Computed values

Os in P63/mmc, in shear on (0001) along [1-100], other stresses relaxed
functional: r²SCAN
distance between the Os-Os neighbours that the load stretches most (at 0% shear strain): 2.675 Å
distance between the Os-Os neighbours that the load stretches most (at 1.4% shear strain): 2.694 Å
distance between the Os-Os neighbours that the load stretches most (at 3.5% shear strain): 2.725 Å
distance between the Os-Os neighbours that the load stretches most (at 7% shear strain): 2.785 Å
distance between the Os-Os neighbours that the load stretches most (at 10.5% shear strain): 2.866 Å
distance between the Os-Os neighbours that the load stretches most (at 12.2% shear strain): 2.920 Å